First-principles data

| Crystal | Symmetry | Case | Functional | Isotropic ¹⁴N hyperfine coupling a [MHz] | Axial ¹⁴N hyperfine coupling b (A∥ = a + 2b) [MHz] | Quadrupole coupling eQVzz/h of ¹⁴N [MHz] | Net spin on the atom (in its Voronoi cell) [electrons] |
|---|---|---|---|---|---|---|---|
| h-BN | P6₃/mmc, #194 | oxygen-vacancy pair (O(N)–V(B)), at the measured lattice, charge 0, spin 1, about C2v symmetry, nucleus: N with 3 B at 1.44 to 1.46 Å, 2.37 Å from the atom with the most spin, mean of 2 alike | PBEsol on HSE06 geometries | 6.51 | 1.63 | 0.36 | 0.051 |